| compound | system | functional | remark | mean Born effective charge of O along a [e] | mean Born effective charge of O along b [e] | mean Born effective charge of O along c [e] |
|---|---|---|---|---|---|---|
| NaTaO3 perovskite | space group 62 (Pnma), zero applied stress, pseudo-cubic basis with c ≥ b ≥ a | PBEsol on r²SCAN+rVV10 geometries | not checked against measurements | -3.13 | -3.13 | -3.14 |